DFT results

[r²SCAN+rVV10] SiMe3(NMe2) adsorbed on bare monoclinic HfO2(001), not dissociated, surface concentration 0.95E14 cm-2 (remark: the surface is metastable, as it has a lower form; a bond of the surface opens): d_min(N_ads-Hf_surf) = 2.36 angstrom, maximum adsorption-induced Si–N bond length change = 0.108 angstrom, maximum adsorption-induced C–N bond length change = 0.042 angstrom, maximum adsorption-induced Si–C bond length change = 0.011 angstrom